DFT results

Task: estimate the r²SCAN ΔSCF on HSE06 geometries result for a Zn atom (bonded to 3 O at 1.97 to 2.08 Å and 1 Zn at 2.51 Å; 1.7 Å from the defect's centre; 2.2 Å into the amorphous InGaZn4O7 from the interface) at an O vacancy (charge 0; 1.4 Å into the amorphous InGaZn4O7 from the interface) in a stack of amorphous InGaZn₄O₇ capped with amorphous Al₂O₃ (remark: atoms' shifts narrowly missed their lab check; one small model of the interface).
Answer: ΔBE (Zn 2p, same atom, with defect minus without) 0.00 eV

Q: What does r²SCAN+rVV10//rev-vdW-DF2 give for RhCl(PF₃)₂* → Rh(PF₃)₂* + Cl* on Rh(111) precovered with 6.4 CH₃/nm² (1.57 nm² cell) (remark: the same calculation in rev-vdW-DF2 missed its lab check on clean surfaces' barriers; the saddle has no imaginary mode on a rigid slab; any barrier to entering the layer is left out; the slab's lower magnetic state isn't used)?
A: The transition-state energy referenced to the vapour-phase reactant is -2.77 eV.

Task: estimate the r2SCAN meta-GGA result for an O atom (bonded to 1 In, 1 Ga and 2 Zn; 3.44 Å from the defect) at an O vacancy (charge 0; the missing O was bonded to 1 In and 2 Zn; nearest metals Zn at 1.8 Å, In at 1.8 Å, Zn at 1.8 Å, In at 3.4 Å and In at 3.4 Å) in amorphous indium gallium zinc oxide with an atomic ratio of In:Ga:Zn = 1:3:2 (remark: such values missed their lab check; a learned potential made the glass).
Answer: ¹⁷O quadrupole coupling constant (C_Q) 2.54 MHz and EFG asymmetry parameter η 0.42

Q: What does PBEsol ΔSCF on HSE06 geometries give for an N atom (bonded to 4 Ga at 1.89 to 1.96 Å; 3.4 Å from the defect's centre; 1.6 Å into the GaN from the interface at the Ga face (0001) of GaN) at an N vacancy with added F (charge 0; 0.4 Å into the GaN from the interface at the Ga face (0001) of GaN) in a stack of Al₂O₃/GaN(0001) interface (remark: atoms' shifts narrowly missed their lab check; one small model of the interface; the glass has partly ordered)?
A: The N 1s BE shift (reference: mean line position inside defect-free GaN) is 0.19 eV, the initial-state part of ΔEB(N 1s) w.r.t. the mean EB of interior sites in GaN with the defect absent is 0.09 eV and the N 1s core-level shift due to final-state screening, measured from the interior average of the GaN with the defect absent is 0.10 eV.